| formula | symmetry | method | result |
|---|---|---|---|
| As<sub>2</sub>Co<sub>2</sub>La | I4/mmm, no. 139 | DFT (PBEsol) | shear modulus 57 GPa; Young's modulus 146 GPa |
| KPb<sub>15</sub>Se<sub>16</sub> | Im-3m, no. 229 | r2SCAN+rVV10 | shear modulus 24 GPa; Young's modulus 63 GPa |
| Cd<sub>4</sub>Cu<sub>8</sub>RuSe<sub>8</sub>Sn<sub>3</sub>Te<sub>8</sub> | Imm2, no. 44 | r2SCAN+rVV10 | theoretical band gap 0.08 eV |
| GeV2O6 | P-1 | HSE06 hybrid DFT | volume 10.3 Å³/atom |
| CN<sub>3</sub>Ti<sub>4</sub> | R-3m, no. 166 | DFT (PBEsol) | shear modulus 207 GPa; Young's modulus 502 GPa |
| K<sub>3</sub>NaSe<sub>8</sub>Sn<sub>3</sub> | P4/nbm, no. 125 | HSE06 hybrid DFT | theoretical least direct gap 2.40 eV |
| F<sub>48</sub>Ga<sub>7</sub>InTi<sub>8</sub> | P-1, no. 2 | r2SCAN+U | energy of formation -3.29 eV/atom |
| Sn<sub>2</sub>Ti (011) surface | Fddd, no. 70 | r2SCAN meta-GGA | surface energy 0.83 J/m2 |
| BiCaCrO<sub>5</sub> | Pbca, no. 61 | r2SCAN meta-GGA | bulk modulus 72 GPa |
| Rb2SiS3 | C2/m | G0W0 with spin-orbit coupling | theoretical band gap 5.16 eV |
| Ge3TeSe2 | C2/m | r2SCAN+rVV10 | density 5.46 g/cm³; energy above competing phases 9 meV/atom; cohesive energy 3.52 eV/atom |
| Al<sub>2</sub>CuLiS<sub>4</sub> | I-4, no. 82 | r2SCAN meta-GGA | net moment 0.00 μB/atom |